First-principles data

DFT (r2SCAN) run on ordered Sn0.25Si0.75 (P-4m2) finished: volume = 23.4 Å³ per atom
hybrid DFT (HSE06) run on In3As2Sb (Immm), ε_biax = +1% in the (001) plane finished: volume = 24.9 Å³ per atom
hybrid DFT (HSE06) run on Na2SiSe3 (Cmc2_1), +1% biaxial strain in (001), no Poisson relaxation finished: mean distance to the nearest neighbour = 2.488 Å, shortest distance from Na to its first shell of neighbours = 2.959 Å, longest distance from Na to its first shell of neighbours = 3.173 Å
hybrid DFT (HSE06) run on KAlHfTiO6 (F-43m) finished: theoretical band gap = 0.00 eV
r²SCAN-L run on Ba5SrTi4O14 (Amm2), at 1.5 GPa finished: electron effective mass = 0.69 electron masses
mTASK run on Lu6PdIn2 (P-62m), keeping the Y6PdIn2 lattice finished: density of states within about 0.2 eV of the Fermi level = 0.795 states/eV per atom
DFT (r2SCAN) run on beta-zinc pyrophosphate finished: mean distance from the Zn site to its 6 nearest neighbours = 2.129 Å
DFT (r2SCAN) run on Y2HfTaZn12 (P-6m2) finished: density of states within about 0.4 eV of the Fermi level = 0.389 states/eV per atom
hybrid DFT (HSE06) run on C4H7I2NS2 (Cc) finished: theoretical smallest direct gap = 3.314 eV, hole mass (harmonic mean over directions) = 4.319 m_e
MACE-MPA-0 (machine-learned potential) run on SrIr2SiGe (I4mm) finished: lowest optical phonon at the zone centre (negative if imaginary) = 110.0 cm⁻¹
MS2 run on Cs2HI (P4/mbm), ε_biax = -0.5% in the (001) plane finished: electron effective mass = 0.70 electron masses
DFT (PBEsol) run on LaCu2As2 (P-3m1) finished: density of states within about 0.2 eV of the Fermi level = 0.562 states/eV per atom
MACE-MPA-0 (machine-learned potential) run on Cs3Ag2I (P4/mmm) finished: volume = 47.6 Å³ per atom
DFT (r2SCAN) run on W2Ta3C5 (R-3m) finished: formation energy = -0.32 eV per atom
DFT (r2SCAN) run on NbMoPt6 (P4/mmm), ε_biax = -1.5% in the (001) plane finished: density of states within about 0.2 eV of the Fermi level = 0.698 states/eV per atom, spin polarisation near the Fermi level = 72.27 %, largest spin moment on one atom = 1.864 μB
DFT (PBEsol) run on Y3Lu3Ta2O14 (C2), applied [010]–[001] shear of +3.6% finished: electron effective mass = 1.11 electron masses
hybrid DFT (HSE06) run on Hf2RuPdP2 (Ama2) finished: formation energy = -0.97 eV per atom
AK13 run on Ti3Pt2NiSi3 (P3m1) finished: mean electronic relative permittivity = 18.77, long-wavelength refractive index (mean over directions) = 4.332
SevenNet-0 (machine-learned potential) run on Ba2PbS3 (P-3m1), keeping the Ba2CaS3 lattice finished: elastic constant C44 = 31.03 GPa, Poisson's ratio (Hill average) = 0.323, longitudinal speed of sound in a polycrystal = 3.903 km/s, transverse speed of sound in a polycrystal = 1.997 km/s, elastic Debye temperature = 214.7 K
DFT (r2SCAN) run on VMn2Si (P4/mmm), -1.5% biaxial strain in the (001) plane (remark: doubtful) finished: magnetic moment = 0.62 μB per atom
rev-vdW-DF2 run on ordered MoS0.5Se1.25Te0.25 (P3m1) finished: volume = 20.3 Å³ per atom
DFT (PBEsol) run on In3GaAl3P7 (R3m) (remark: doubtful) finished: electron effective mass = 0.14 electron masses
PET-OMAD-S (machine-learned potential) run on Rh2Al2Sn (P-3m1) finished: lowest optical phonon at the zone centre (negative if imaginary) = 115.2 cm⁻¹
DFT (r2SCAN) run on Al4SnC2Se (P-6m2), keeping the Sc4SnC2Se lattice finished: mean distance to the nearest neighbour = 2.453 Å, mean distance from the Al site to its 3 nearest neighbours = 2.252 Å
DFT (LDA) run on Fe2PtAl3 (P4/mmm) finished: magnetic moment = 0.08 μB per atom
MACE-MPA-0 (machine-learned potential) run on ordered CsBaP0.5As0.5 (P4mm) finished: lowest optical phonon at the zone centre (negative if imaginary) = 35.30 cm⁻¹
DFT (r2SCAN) run on FePt2Ni (P4/mmm), +1% uniaxial strain along [100] finished: magnetic moment = 1.28 μB per atom
hybrid DFT (HSE06) run on ordered Mg0.5Zn0.375Cd0.125Se (C2), under uniaxial strain of +1.5% in the [001] direction finished: theoretical band gap = 2.80 eV
GFN1-xTB (tight binding) run on Pt2Se3 (R-3m), -3% biaxial strain in (0001), no Poisson relaxation finished: theoretical band gap = 0.00 eV
r²SCAN+rVV10 run on Ga3B4N4P3 (R3m), at 1.5 GPa finished: lattice constant a = 2.966 Å, lattice constant c = 61.20 Å, density = 4.287 g/cm³, mean distance to the nearest neighbour = 1.807 Å, shortest distance from P to its first shell of neighbours = 1.858 Å, longest distance from P to its first shell of neighbours = 1.959 Å
HSE03 run on SrYMg4Pt2 (Amm2), under uniaxial strain of -1% in the [100] direction finished: density of states within about 0.2 eV of the Fermi level = 0.496 states/eV per atom
DFT (r2SCAN) run on PbCdSeTe (P-4m2) finished: density = 5.809 g/cm³, mean distance to the nearest neighbour = 2.827 Å, lattice constant a = 4.664 Å, lattice constant c = 13.83 Å, mean distance from the Pb site to its 4 nearest neighbours = 3.045 Å